Crystal & Symmetry & Case & Method & Remark & Result \\
\hline
InCsTe$_{2}$ & I$\bar{4}$m2 & - & PBEsol & - & hole mass (harmonic mean over directions) 0.734 m_e; shear modulus (Hill average) 12.44 GPa; Young's modulus (Hill average) 31.61 GPa; elastic constant C11 49.20 GPa; elastic constant C12 7.76 GPa \\
ZnGaAlSO3 & P1 & - & MS-PBEl & doubtful & hole mass (harmonic mean over directions) 1.838 m_e \\
K2CdZnP2 & P-6m2 & - & LDA & - & volume 24.2 Å³/atom \\
Ga$_{3}$ZnHf$_{2}$ & R$\bar{3}$m & - & r2SCAN+SOC & - & formation energy -0.44 eV/atom \\
Au$_{3}$Li$_{3}$H$_{4}$F$_{2}$ & Cm & - & TASK & - & theoretical smallest direct gap 2.013 eV \\
NbP$_{2}$ (niobium diphosphide) & C2/m & - & HISS & without LO-TO splitting & highest zone-center phonon frequency 481 cm-1 \\
wurtzite CdSe & P63mc & -1% biaxial strain in the (0001) plane & PBEsol & without LO-TO splitting & highest zone-center phonon frequency 188 cm-1 \\
CrMgCa$_{2}$O$_{6}$ & I4/m & - & LDA & doubtful: it includes the strain energy of another functional's geometry & formation energy -2.89 eV/atom \\
Ni$_{4}$Sr$_{3}$BaSi$_{4}$ & I4mm & (100) in-plane biaxial strain of +2.25%, no out-of-plane cell relaxation & r2SCAN & - & lowest optical phonon at the zone centre (negative if imaginary) 62.42 cm⁻¹ \\
HfSSe & P3m1 & 8 GPa & GW (G₀W₀@r2SCAN) & - & theoretical smallest direct gap 1.805 eV \\
WSnCu$_{6}$SeS$_{7}$ & R3m & - & r2SCAN & - & theoretical band gap 0.67 eV \\
In$_{5}$P$_{2}$As$_{2}$Sb & I$\bar{4}$m2 & - & B3LYP & - & theoretical smallest direct gap 0.628 eV \\
Al$_{2}$MnV & F$\bar{4}$3m & - & r2SCAN & doubtful & mean electron effective mass 0.54 m_e \\
ordered ScTe$_{0.5}$Se$_{0.5}$ & P$\bar{6}$m2 & - & PET-OMat-S (machine-learned potential) & - & bulk modulus 68 GPa \\
NiAs-type SnIr & - & +0.5% equibiaxial strain in (11$\bar{2}$0) & r2SCAN & without LO-TO splitting & highest zone-center phonon frequency 171 cm-1 \\
AgTiHf$_{2}$ & P4/mmm & - & HISS & - & volume 19.9 Å³/atom \\
Tl$_{2}$LiKO$_{2}$ & Cm & - & r2SCAN & - & mean electron effective mass 0.49 m_e \\
Al$_{3}$Zn$_{2}$Ba & P6/mmm & - & LDA & - & formation energy -0.26 eV/atom \\
Mn5Fe3 & R32 & - & PBEsol+DMFT & - & largest lasting moment of a d shell in the paramagnet 2.912 μB; largest instantaneous moment of a d shell 3.276 μB \\
Ag$_{2}$CuC$_{3}$N$_{3}$Se$_{3}$ & Cm & - & r2SCAN+D4 & doubtful: it includes the strain energy of another functional's geometry & formation energy 0.30 eV/atom \\
SnTiS$_{4}$ & Cm & - & HSE06+D3(BJ) & - & theoretical band gap 1.15 eV \\
MgAs$_{2}$ & I4$_{1}$22 & - & SCAN & - & volume 24.1 Å³/atom \\
Al$_{2}$Sc$_{6}$O & Fm$\bar{3}$m & - & HSE03 & - & volume 19.2 Å³/atom \\
AlCuCa & I4/mmm & - & HSE06 & - & density of states within about 0.2 eV of the Fermi level 0.278 states/eV per atom \\